First-principles data

Task: estimate the PBEsol result for orthorhombic FeCo₂Ge₂ in Pmma (remark: doubtful: it relaxed to a cell whose proportions differ from the given one's by over 8%).
Answer: density of states within about 0.4 eV of the Fermi level 0.870 states/eV per atom, spin polarisation near the Fermi level -28.46 % and largest spin moment on one atom 2.184 μB

Q: What does LDA give for the neutral calcium vacancy (site 1 of 2) in tetragonal Ca₃Mg₄La in P4/mmm (cell size N_atoms = 32)?
A: The density of states within about 0.4 eV of the Fermi level is 0.912 states/eV per atom.

Q: What does r²SCAN+rVV10 give for Pt4S3Te5 in P3m1?
A: The density of states within about 0.4 eV of the Fermi level is 0.320 states/eV per atom.

Task: estimate the HSE03 result for a palladium substitutional on iron (12-fold site) in cubic Fe₅Al₈ in I-43m (1-in-10 replacement).
Answer: density of states within about 0.4 eV of the Fermi level 0.351 states/eV per atom, spin polarisation near the Fermi level -19.27 %, net spin moment of the cell 20.5 μB and largest spin moment on one atom 2.949 μB

Q: What does HSE06 give for monoclinic TaCo₂Al₅ in P2/m?
A: The density of states within about 0.4 eV of the Fermi level is 0.341 states/eV per atom.

Q: What does PBEsol give for monoclinic Zr₂PdGe₂ in C2/m?
A: The density of states within about 0.4 eV of the Fermi level is 0.488 states/eV per atom.

Task: estimate the PBEsol result for orthorhombic Ag₄InSnSb₂ in Pmm2.
Answer: density of states within about 0.4 eV of the Fermi level 0.385 states/eV per atom

Q: What does PBEsol give for a neutral S vacancy (next to 4 Cd and 2 Mg) in Mg2Cd2S3Te in Cmmm (32-atom cell) (remark: doubtful: the average over energy may be far from the value at the Fermi level itself, and can even change the other way)?
A: The density of states within about 0.4 eV of the Fermi level is 0.061 states/eV per atom.

Task: estimate the HSE06 result for a phosphorus substitutional on tellurium in WC-type ZrTe (1-in-18 replacement).
Answer: density of states within about 0.4 eV of the Fermi level 0.182 states/eV per atom

Task: estimate the optB88-vdW result for Sn6Sb2TeSe3 in P-1.
Answer: density of states within about 0.4 eV of the Fermi level 0.487 states/eV per atom

Task: estimate the PBEsol result for a neutral scandium-on-tantalum antisite in monoclinic ScHf₂TaC₄ in P2/m (cell size N_atoms = 32).
Answer: density of states within about 0.4 eV of the Fermi level 0.218 states/eV per atom

Task: estimate the MS2 result for rhombohedral Ir₃Te₂ in R32.
Answer: density of states within about 0.4 eV of the Fermi level 0.775 states/eV per atom